DFT results

Crystal & Space group & Case & Method & Remark & Result \\
\hline
ordered Hf$_{0.5}$Zr$_{0.5}$O$_{2}$ & Pc, monoclinic & N dopant on an O site, O site, 2 Hf + 1 Zr neighbours at a mean 2.11 Å, net moment 0 μB at charge +1 and 1 μB at charge 0 & HISS & a lower electronic state was found; one charge is never the lowest (negative U); one vibration describes it poorly; the host also self-traps holes; such barriers missed their lab check, and real ones can be far lower & ΔE$_{b}$ for hole capture, q = 0 (classical, from potential energy curves along the configuration coordinate) 0.01 eV \\
MgO & Fm-3m & B on Mg's site next to Li on Mg's site, charge 0, Cs symmetry, local vibrational mode: the 2nd highest of 4 & RPBE at r2SCAN's lattice & its lab check passed, but had no case like this & harmonic vibrational frequency 1072 cm-1 \\
(001)-oriented monoclinic HfO$_{2}$ after surface hydroxylation (7.6 × 10¹⁴ OH/cm² in bridging sites) & - & surface Hf atom (bonded to 6 O, and to N of the adsorbate; 1.0 Å below the adsorbate-free surface's top heavy atom) beside intact adsorbed HfCp(NMe2)3, surface coverage 0.95 nm⁻² & PBEsol ΔSCF on r2SCAN+rVV10 geometries & its lab check passed, but had no case like this; partly dissociated, with a bond stretched by over 18%; at best metastable, as a reacted form is lower; less sure for a transition metal in a compound & hafnium 4f7/2 core-electron binding energy shift (ΔCEBE) from the same level in the substrate 0.02 eV \\
Si(100)-(2×1), with one H on each dimer atom & - & reaction Si-H* + Y(MeCp)3 → Si-Y(MeCp)2* + MeCpH (ligand exchange on a hydrogen-ended surface), 1.18 nm² cell & r2SCAN+rVV10 & not checked against measurements & intrinsic activation energy (adsorbed state to transition state) 1.06 eV; TS energy relative to isolated reactants 0.41 eV; back-reaction barrier from the surface-bound products 0.00 eV; overall barrier height including desorption, max(E$_{j}$ − E$_{i}$) over all states i and later states j 1.49 eV \\
α-Al2O3 & R-3c & Os on Al's site, charge +2, spin 3/2, about C3 symmetry, nucleus: Os with 6 O at 1.91 to 1.96 Å, part of the defect and with the most spin & hybrid DFT (HSE06) & transition-metal guests' couplings missed their lab check; much of the isotropic part may be the PAW potential's error; the PAW potential made test molecules' isotropic parts too large; the orbital term is left out, and may be large; the isotropic part lacks core polarization; in a test radical the isotropic part was over 25% off the all-electron value & isotropic hyperfine parameter a of ¹⁸⁹Os -328 MHz \\
a-InGaO (In:Ga = 1:5) & - & O atom (bonded to 3 Ga; 2.49 Å from the defect) at an O vacancy holding one H (charge +1; as H on metal; the missing O was bonded to 1 In and 2 Ga; nearest metals Ga at 1.7 Å, In at 2.2 Å, Ga at 2.8 Å, Ga at 3.0 Å and Ga at 3.3 Å) & HSE06 on r2SCAN geometries & such values missed their lab check; a learned potential made the glass; includes a lasting rearrangement of the glass & ¹⁷O NMR quadrupolar coupling parameter C_Q 6.31 MHz \\
amorphous In-Ga-Zn-O (In:Ga:Zn = 5:1:6) & - & Zn atom (bonded to 5 O; 3.19 Å from the defect) at interstitial H (charge +1; as a hydroxyl; nearest metals In at 2.6 Å, In at 2.6 Å, Zn at 2.7 Å, Zn at 2.7 Å and In at 3.0 Å) & LAK on r2SCAN geometries & such values missed their lab check; a learned potential made the glass & ⁶⁷Zn quadrupolar coupling constant C_Q 27.8 MHz \\
α-cristobalite SiO$_{2}$(101) at a hydroxyl coverage of 4.9 nm⁻² (one OH per silanol Si) & - & reaction O-GaEt2* + N2O → O-GaEt(OEt)* + N2 (oxidant's insertion; following O-H* + GaEt3 → O-GaEt2* + C2H6; the grafted Ga is bonded to one O and one OH of the surface), 1.63 nm² surface cell & r2SCAN+rVV10 & not checked against measurements & intrinsic activation energy (adsorbed state to transition state) 1.85 eV; TS energy relative to isolated reactants 1.59 eV; back-reaction barrier from the surface-bound products 4.88 eV; overall barrier height including desorption, max(E$_{j}$ − E$_{i}$) over all states i and later states j 1.85 eV \\
wurtzite AlN & P63mc & B on Al's site next to Sc on Al's site, charge +1, Cs symmetry, local vibrational mode: the highest of 2, mainly a stretch of N-B & DFT (r2SCAN) & - & mode kinetic energy fraction on the defect B 0.62; mode kinetic energy fraction on N at 1.48 Å from the defect's B 0.27; proportion of the vibrational mode's kinetic energy carried by an N neighbour 1.53 Å away from the B of the defect (greater share of 2 such neighbours) 0.02; fraction of the mode's kinetic energy on an N atom 1.53 Å from the defect's B (smaller fraction of 2 such atoms) 0.02; angle of the mode eigenvector to the crystallographic c axis at the defect's boron atom 14 degrees \\
a-InGaO (In:Ga = 2:1) & - & Ga atom (bonded to 6 O; 3.50 Å from the defect) at an O vacancy holding one H (charge +1; as H on metal; the missing O was bonded to 2 In and 2 Ga; nearest metals Ga at 1.8 Å, Ga at 2.6 Å, In at 2.7 Å, Ga at 3.5 Å and Ga at 3.5 Å) & HSE06 on r2SCAN geometries & such values missed their lab check; a learned potential made the glass; includes a lasting rearrangement of the glass & gallium-71 quadrupolar coupling C_Q -8.8 MHz \\
ordered Mg$_{0.125}$Zn$_{0.875}$Se & F$\bar{4}$3m, cubic & B dopant on a Se site, ordered-alloy host, Wyckoff position 16e, coordinated by 4 Zn atoms (mean bond length 2.47 Å) & hybrid DFT (HSE06) & a further charge may be stable & maximum stable charge state 3 e; lowest stable charge state -2 e \\
aqueous-phase hydrolysis of the Si-O linkage by water in the Si(OH)$_{2}$F-OSiH$_{3}$ cluster representing SiO$_{2}$ & - & model with 4 extra explicit waters, reacting associatively in pure water & r2SCAN-D4/SMD//B3LYP-D4 & this method missed its lab check; the change with temperature is unreliable & log10 of the per-bond transition state theory rate in s⁻¹ at 80 °C in pure H2O 4.0; log10 of the per-bond transition state theory rate in s⁻¹ at 160 °C in pure H2O 3.8 \\
Se vacancy with added F near the interface of amorphous Al$_{2}$O$_{3}$ on monolayer WSe$_{2}$ & - & 1.6 Å from interface 1 in monolayer WSe$_{2}$ & r2SCAN+rVV10 & one site in one model; one charge is only metastable; includes a wider rearrangement of the stack; the same calculation in HSE06 missed its lab check & trap energy above the valence band of 1L WSe$_{2}$, 0/-1 transition -0.46 eV \\
the reaction CHCHCCHC* → CHCCHC* + CH* on Rh(100) & - & - & harmonic transition-state theory on RPBE//rev-vdW-DF2 & - & log10 of the rate constant of the forward reaction in s⁻¹ at 200 °C 3.3; log10 of the rate constant of the forward reaction in s⁻¹ at 300 °C 5.1; log10 of the rate constant of the forward reaction in s⁻¹ at 400 °C 6.3; log10 of the backward rate constant in site⁻¹ s⁻¹ at 300 °C and unit coverages -1.1 \\
ZnGaInO$_{4}$ & P2/m, monoclinic & defect pair of a Ga vacancy and a Si dopant on a Ga site, cation-ordered structure, total magnetic moment 1 μB for q = +1 and 0 μB for q = 0 & r2SCAN + one-dimensional multiphonon theory with HSE06 coupling & one charge is never the lowest (negative U); the spin is unsure; other routes probably dominate; such values missed their lab check badly, and real capture can be far faster & electron-capture cross section of the +1 charge state at 300 K, direct multiphonon process 1.1e-16 cm² \\
4H-SiC & P63mc & Cr on C's site, 4H polytype, quasi-cubic (k) C site, neutral, 2 unpaired electrons, Cr relaxed off the site, like an interstitial beside a vacancy, averaged over directions & PBEsol (partly with r2SCAN force constants) + T-matrix and Boltzmann transport & the same calculation in r2SCAN missed its lab check; leaves out scattering by the defect's spin or reorientation; from a small supercell, whose images affect the defect strongly & phononic thermal conductivity at 300 K with 1 × 10¹⁷ defects per cubic centimeter 422 W/m-K; lattice component of the thermal conductivity at 300 K with 1 × 10¹⁸ defects per cm³ 400 W/m-K; lattice heat conductivity for 1 × 10¹⁹ defects per cubic centimeter at 300 K 298 W/m-K; lattice thermal conductivity at 300 K for a defect concentration of 1 × 10²⁰ cm⁻³ 149 W/m-K \\